1. VHfO4 [I-4m2]: rSCAN (remark: doubtful) density of states N(E) averaged over approximately E_F ± 0.4 eV 0.429 states/eV per atom, spin polarisation in the vicinity of the Fermi level 99.71 %
2. VMgPBr [P4/mmm]: DFT-PBE (remark: doubtful) density of states N(E) averaged over approximately E_F ± 0.4 eV 0.641 states/eV per atom
3. ZrTa2C3 [Pmmn]: DFT-PBE density of states N(E) averaged over approximately E_F ± 0.4 eV 0.295 states/eV per atom
4. Sn2CuAg5 [P2_1/m], Sn-site Bi (next to 11 Ag and 1 Cu), 25% Bi: DFT-PBEsol density of states N(E) averaged over approximately E_F ± 0.4 eV 0.257 states/eV per atom